{"compound": "orthorhombic NbHfSiGe", "space_group": "Pmmm, No. 47", "system": "under an applied pressure of 10 GPa", "method": "GGA-PBEsol", "DOS near E_F (about ±0.2 eV) [states/eV per atom]": 0.392}
{"compound": "cubic Li3In", "space_group": "Fm-3m, No. 225", "method": "revPBE", "DOS near E_F (about ±0.2 eV) [states/eV per atom]": 0.411, "avg. Fermi velocity v_F [10⁵ m/s]": 8.364, "shear modulus (VRH average) [GPa]": 13.69, "Young's modulus E in the Hill approximation [GPa]": 34.43, "elastic constant C11 [GPa]": 30.58, "elastic constant C12 [GPa]": 20.19}
{"compound": "hexagonal GdCo3B2", "space_group": "P6/mmm, No. 191", "system": "uniaxially strained by +3% along [0001], zero transverse strain", "method": "GGA-PBEsol", "DOS near E_F (about ±0.2 eV) [states/eV per atom]": 0.620, "spin polarization near the Fermi level [%]": 2.69, "maximum site-projected spin moment [μB]": 6.795, "axial stress under uniaxial loading (tensile positive) [GPa]": 8.989}
{"compound": "InBAsSb", "space_group": "R3m", "method": "SCAN", "DOS near E_F (about ±0.2 eV) [states/eV per atom]": 0.342, "avg. Fermi velocity v_F [10⁵ m/s]": 9.409}
{"compound": "YAg2B2C", "space_group": "I4/mmm", "method": "LAK", "DOS near E_F (about ±0.2 eV) [states/eV per atom]": 0.229}
{"compound": "hexagonal WReS4", "space_group": "P-6m2, No. 187", "method": "rev-vdW-DF2", "DOS near E_F (about ±0.2 eV) [states/eV per atom]": 0.636}
{"compound": "hexagonal InN (indium nitride)", "space_group": "P-6m2, No. 187", "method": "rev-vdW-DF2", "DOS near E_F (about ±0.2 eV) [states/eV per atom]": 0.213, "avg. Fermi velocity v_F [10⁵ m/s]": 4.010, "total energy per atom referenced to the wurtzite (B4) structure [meV/atom]": 538.0}
{"compound": "InGaNAs", "space_group": "P3m1", "system": "-1% biaxial strain in the (11-20) plane", "method": "GGA-PBEsol", "DOS near E_F (about ±0.2 eV) [states/eV per atom]": 0.099, "elastic strain energy [meV/atom]": 2.214, "average in-plane stress (tensile positive) [GPa]": -1.653}
{"compound": "cubic niobium nitride", "system": "cell parameters taken from HfN", "method": "GGA-PBEsol", "DOS near E_F (about ±0.2 eV) [states/eV per atom]": 0.560, "avg. Fermi velocity v_F [10⁵ m/s]": 7.546}
{"compound": "Tl2SbBi", "space_group": "P4/mmm", "system": "-1% uniaxial strain along [001]", "method": "GGA-PBE", "DOS near E_F (about ±0.2 eV) [states/eV per atom]": 0.479, "avg. Fermi velocity v_F [10⁵ m/s]": 6.508}
{"compound": "trigonal Ge7C", "space_group": "P3m1, No. 156", "method": "optB88-vdW", "remark": "doubtful", "DOS near E_F (about ±0.2 eV) [states/eV per atom]": 0.076}
{"compound": "hexagonal TiNi (nitinol)", "space_group": "P-6m2, No. 187", "system": "under an applied pressure of 7.5 GPa", "method": "GGA-PBEsol", "DOS near E_F (about ±0.2 eV) [states/eV per atom]": 1.279, "avg. Fermi velocity v_F [10⁵ m/s]": 2.402}
{"compound": "orthorhombic ordered TiSi0.5Ge0.5", "space_group": "Immm, No. 71", "method": "r²SCAN+rVV10", "DOS near E_F (about ±0.2 eV) [states/eV per atom]": 0.563, "avg. Fermi velocity v_F [10⁵ m/s]": 3.675}
{"compound": "NbWS4", "system": "sheet, +3% biaxial strain in its plane", "method": "GFN1-xTB (tight binding)", "DOS near E_F (about ±0.2 eV) [states/eV per atom]": 0.917, "elastic strain energy [meV/atom]": 16.98, "mean in-plane stress (σ_xx + σ_yy)/2 (negative in compression) [N/m]": 2.625}
{"compound": "cubic Mo6AlSn", "space_group": "Pm-3, No. 200", "method": "GGA-PBE", "DOS near E_F (about ±0.2 eV) [states/eV per atom]": 0.580}
{"compound": "IrRhCo2", "space_group": "Cm", "system": "-1% uniaxial strain along [010]", "method": "GGA-PBEsol", "DOS near E_F (about ±0.2 eV) [states/eV per atom]": 1.442, "avg. Fermi velocity v_F [10⁵ m/s]": 3.072, "spin polarization near the Fermi level [%]": -1.62, "maximum site-projected spin moment [μB]": 1.142, "elastic strain energy [meV/atom]": 1.723, "axial stress under uniaxial loading (tensile positive) [GPa]": -4.417}
{"compound": "orthorhombic HfTiCSi", "space_group": "Pmn21, No. 31", "method": "GGA-PBEsol", "DOS near E_F (about ±0.2 eV) [states/eV per atom]": 0.344}
{"compound": "cubic V6FeNi", "space_group": "Pm-3, No. 200", "method": "GGA-PBE", "DOS near E_F (about ±0.2 eV) [states/eV per atom]": 0.884}
{"compound": "tetragonal PdAs2 (palladium diarsenide)", "space_group": "I4/mmm, No. 139", "system": "-1.2% equibiaxial strain in (001)", "method": "LDA (VWN)", "DOS near E_F (about ±0.2 eV) [states/eV per atom]": 0.416, "avg. Fermi velocity v_F [10⁵ m/s]": 7.748}
{"compound": "NaSn2", "space_group": "Fmmm", "method": "PW91", "DOS near E_F (about ±0.2 eV) [states/eV per atom]": 0.435, "avg. Fermi velocity v_F [10⁵ m/s]": 9.274}
{"compound": "rock-salt yttrium arsenide", "space_group": "Fm-3m, No. 225", "method": "r²SCAN", "DOS near E_F (about ±0.2 eV) [states/eV per atom]": 0.077, "shear modulus (VRH average) [GPa]": 57.45, "Young's modulus E in the Hill approximation [GPa]": 139.7, "elastic constant C11 [GPa]": 190.1, "elastic constant C12 [GPa]": 27.67, "elastic constant C44 [GPa]": 45.44}
{"compound": "cubic CaSrFeBiO6", "space_group": "F-43m, No. 216", "system": "under an applied pressure of 4 GPa", "method": "r²SCAN", "DOS near E_F (about ±0.2 eV) [states/eV per atom]": 0.164, "spin polarization near the Fermi level [%]": 29.65, "maximum site-projected spin moment [μB]": 3.004}
{"compound": "rhombohedral ZrTaCSi", "space_group": "R3m, No. 160", "system": "under an applied pressure of 9 GPa", "method": "LAK", "DOS near E_F (about ±0.2 eV) [states/eV per atom]": 0.561, "avg. Fermi velocity v_F [10⁵ m/s]": 4.699}
{"compound": "PbSi3CGe3", "space_group": "Pmm2", "system": "+2% biaxial strain in the (100) plane, other dimensions held", "method": "GGA-PBEsol", "DOS near E_F (about ±0.2 eV) [states/eV per atom]": 0.207, "elastic strain energy [meV/atom]": 9.019, "average in-plane stress (tensile positive) [GPa]": 3.578}
{"compound": "hexagonal TiNbN2", "space_group": "P-6m2, No. 187", "method": "GGA-PBEsol", "DOS near E_F (about ±0.2 eV) [states/eV per atom]": 0.465, "avg. Fermi velocity v_F [10⁵ m/s]": 3.665}
{"compound": "monoclinic MnCoB2", "space_group": "P21/m, No. 11", "method": "LDA", "DOS near E_F (about ±0.2 eV) [states/eV per atom]": 0.733, "spin polarization near the Fermi level [%]": -34.81, "maximum site-projected spin moment [μB]": 1.391}
{"compound": "trigonal AgCuAl", "space_group": "P3m1, No. 156", "method": "GGA-PBEsol", "DOS near E_F (about ±0.2 eV) [states/eV per atom]": 0.304, "avg. Fermi velocity v_F [10⁵ m/s]": 9.243}
{"compound": "hexagonal ordered Ti0.5Hf0.5Se2", "space_group": "P-6m2, No. 187", "system": "cell parameters taken from TiReSe4", "method": "LDA", "DOS near E_F (about ±0.2 eV) [states/eV per atom]": 0.296}
{"compound": "gray antimony (Sb)", "system": "under an applied pressure of 3 GPa", "method": "GGA-PBEsol", "remark": "doubtful", "DOS near E_F (about ±0.2 eV) [states/eV per atom]": 0.120}
{"compound": "Ti4InAlC2", "space_group": "P-6m2", "system": "+3% biaxial strain in the (0001) plane", "method": "GGA-PBEsol", "DOS near E_F (about ±0.2 eV) [states/eV per atom]": 0.325, "elastic strain energy [meV/atom]": 26.06, "average in-plane stress (tensile positive) [GPa]": 9.422}
{"compound": "tetragonal Cd4SnS3Te2", "space_group": "I4mm, No. 107", "method": "LDA", "DOS near E_F (about ±0.2 eV) [states/eV per atom]": 0.186}
{"compound": "tetragonal NaAgB2Te4", "space_group": "I422, No. 97", "method": "GGA-PBEsol", "DOS near E_F (about ±0.2 eV) [states/eV per atom]": 0.092}